| formula | system | functional | remark | segregation energy from a substitutional site in bulk Ru (negative if bound) [eV] |
|---|---|---|---|---|
| Mo at the Σ7 symmetric tilt grain boundary with [0001] tilt axis and (21$\bar{3}$0) boundary plane in hcp Ru | on a Ru site at a distance of 2.7 Å from the grain boundary plane, 1 solute atom per 0.61 nm² of boundary | r²SCAN | this method missed its lab check | -0.26 |